DFT results

magnesium aluminate spinel (space group Fd-3m), (110)-plane biaxial strain: -1.5%
functional: SCAN
me*: 0.40 mₑ

Sc4AlN5 (space group I4/m)
functional: DFT-r2SCAN
enthalpy of formation: -1.98 eV atom⁻¹

ordered Cs1.5Rb0.25K0.25CuP (space group Cm)
functional: DFT-PBEsol
me*: 0.39 mₑ

ordered Ge0.5Si0.5O2 (space group Cmmm)
functional: DFT-HSE06
Debye temperature ΘD from the average sound velocity: 949.2 K

Si13C (space group I-4m2)
functional: DFT-r2SCAN
atomic volume: 18.5 Å3/atom

Ga3B4N6As (space group R3m)
functional: DFT-r2SCAN
electronic density of states near the Fermi level (within about 0.4 eV): 0.034 states/eV per atom

Zr6AlGaP (space group P-6)
functional: DFT-HSE06
calculated band-gap energy: 0.00 eV

C4H8N2O2Se (space group P-1), (010)-plane biaxial strain: +0.5%
functional: r2SCAN+D3(BJ)
remark: doubtful
me*: 3.78 mₑ

UFe2P2 (space group P4/nmm)
functional: LDA (VWN)
net magnetization: 0.00 μB per atom

Cs2TiWN4 (space group I-4)
functional: MS-PBEl
remark: doubtful
hole effective mass (harmonic mean over directions): 0.473 mₑ

C4H5NO4S (space group P-1), (100)-plane biaxial strain: +1%
functional: HSE06+D3(BJ)
calculated band-gap energy: 4.84 eV

Ta4Nb2C3 (space group P3m1)
functional: PET-OMat-S (machine-learned potential)
enthalpy of formation: -0.59 eV atom⁻¹

ordered HgSn0.5Ge0.5As1.5P0.5 (space group P1)
functional: DFT-r2SCAN
atomic volume: 26.2 Å3/atom

TaRuCoGa (space group P-43m)
functional: DFT-HSE06
net magnetization: 0.25 μB per atom

ordered Mg0.5Zn0.5SnP2O8 (space group C2/m), (001)-plane biaxial strain: -1.5%
functional: DFT-r2SCAN
atomic volume: 11.2 Å3/atom

carbon disulfide (CS2) (space group P42/mnm)
functional: GW (G0W0 from r2SCAN)
calculated smallest direct gap: 5.526 eV